Computed values

Q: What does r2SCAN+rVV10 with HSE06 band edges give for the WSi2 (001) [I4/mmm]/ZnS (110) [F-43m] interface (remark: this method failed a lab check: a barrier's change between two metals on one substrate)?
A: The Schottky barrier Φn is 1.26 eV and the Schottky barrier Φp is 2.15 eV.

Task: estimate the r2SCAN+rVV10 result for the NaH (100) [Fm-3m]/SnO2 (100) [P42/mnm] interface.
Answer: ideal work of separation (W_sep) 0.369 J/m2, shortest distance across the interface 2.41 Å and interface dipole (ID) -1.43 eV

Q: What does dielectric-dependent PBE0 give for an a-Al0.7P0.3O1.8/GaN gate stack (remark: a learned potential made the glass)?
A: The calculated band-gap energy of the gate insulator is 8.59 eV.

Task: estimate the DFT (r2SCAN) result for a RuO2 contact to Ge (100).
Answer: interface energy E_int -1.10 J/m2